ICl$_3$ [P$\bar{1}$] (at a pressure of 6 GPa) was studied in HSE06+D3, where its maximum first-shell I–neighbour separation r$_{max}$ equals 2.337 Å and its ΔV/V$_0$ equals -28.55 %.
ordered Sr$_{0.5}$Ca$_{0.5}$I$_2$ [P2/m] (biaxially strained by -1% in the (100) plane) was studied in HSE06+D3, where its maximum first-shell I–neighbour separation r$_{max}$ equals 3.269 Å and its ε$_⊥$ (normal to the (100) plane) equals 0.819 %.
CaClI [C2/m] (at a pressure of 2 GPa) was studied in HSE06+D3, where its maximum first-shell I–neighbour separation r$_{max}$ equals 3.099 Å and its ΔV/V$_0$ equals -11.39 %.
Li$_2$TeIBr$_5$ [Cm] (ε_[100] = -2%, uniaxial) was studied in HSE06+D3, where its maximum first-shell I–neighbour separation r$_{max}$ equals 3.040 Å and its mean transverse strain ε$_{trans}$ equals 0.468 %.